bare Ru(0001) versus amorphous SiO2 with 4.1 OH per nm², initial uptake of RuO4 after the inhibitor butyl(dimethylamino)dimethylsilane (100 Pa; a full layer wherever it stays), precursor at 10 Pa by transition-state theory on optB88-vdW//r2SCAN+rVV10 (no better than guessing on published processes) (remark: r2SCAN+rVV10 missed its lab check on sticking probabilities; first steps on ideal surfaces, not a film's selectivity; one patch of a glass that a learned potential made; the limits are for a further step that takes 1 s or no time; the slab has a lower form; this approach missed its lab check on selectivity; uptake on Ru(0001) may be too high; uptake on SiO2 may be too high) → lower bound on the uptake rate on Ru(0001) relative to that on SiO2 at 350 °C, as log10 5.9, maximum log10 ratio of uptake rates, Ru(0001) over SiO2, at 350 °C (upper bound) 8.7